Calculated properties

r2SCAN run on CeFe2Al10 intermetallic (Cmcm, #63), (111) surface plane, half a plane of Fe termination above Al finished: work function Φ = 3.88 eV
r2SCAN run on HfRuGe (P-62m), (0001) surface, ending in Ru3Ge2 over Hf3Ge finished: work function Φ = 4.82 eV
r2SCAN+rVV10 run on barium platinum phosphide BaPt2P (I41/amd, #141), (101) surface plane, half a plane of Pt termination above Ba finished: work function Φ = 2.93 eV
r2SCAN run on V3Cr3Ga2 (R32), (01-12) surface, ending in half a plane of Ga over VCr finished: work function Φ = 4.36 eV
r2SCAN run on dysprosium cobalt boride Dy2Co7B3 (P6/mmm, #191), (10-10) surface plane, CoB3 termination above 8 Co finished: work function Φ = 5.06 eV
r2SCAN run on C49 titanium digermanide(001), half a plane of TiGe2 termination above TiGe2 finished: work function Φ = 4.50 eV
r2SCAN run on yttrium iron cobalt boride YFeCo3B (P6/mmm, #191), (10-10) surface plane, FeB termination above 4 Co finished: work function Φ = 4.75 eV
r2SCAN run on Yb2Ge (Pnma), (100) surface, ending in Yb over Yb finished: work function Φ = 3.10 eV
r2SCAN run on VPt8 intermetallic (I4/mmm, #139), (301) surface plane, VPt8 termination above VPt8 finished: work function Φ = 5.51 eV
r2SCAN run on CaMgAg intermetallic (Pnma, #62), (001) surface plane, Mg termination above Ag finished: work function Φ = 3.43 eV
r2SCAN run on LuAgPb intermetallic (P-62m, #189), (11-21) surface plane, AgPb termination above Lu finished: work function Φ = 4.01 eV
r2SCAN run on nickel gallium vanadium selenide NiGaV3Se8 (R3m, #160), (01-12) surface plane, 4 Se termination above 2 V finished: work function Φ = 5.25 eV
r2SCAN run on BaLaPt2Zn2 intermetallic (P-3m1, #164), (10-10) surface plane, Zn (out of PtZn) termination above Pt (out of PtZn) and BaLa finished: work function Φ = 3.52 eV
r2SCAN run on magnesium aluminum oxide Mg5Al7O16 (P2/m, #10), (010) surface plane, 2 O termination above 2 Al finished: work function Φ = 7.19 eV
r2SCAN run on ruthenium germanide Ru2Ge3 (P-4c2, #116), (100) surface plane, Ge termination above Ge and 2 Ru finished: work function Φ = 4.79 eV
r2SCAN run on Pt2CuZn intermetallic (I4/mmm, #139), (101) surface plane, half a plane of Pt termination above Cu finished: work function Φ = 4.98 eV